{"compound": "BP", "space_group": "R-3m", "method": "PBE", "lowest optical phonon at the zone centre (negative if imaginary) [cm⁻¹]": 202.3, "mean electronic relative permittivity": 9.821, "experimental value": "BP (zinc-blende, F-43m): electronic permittivity = 8.2"}
{"compound": "FeSi-type OsSi", "space_group": "P213", "system": "-1% biaxial strain parallel to (111)", "method": "PBEsol", "lowest optical phonon at the zone centre (negative if imaginary) [cm⁻¹]": 117.7}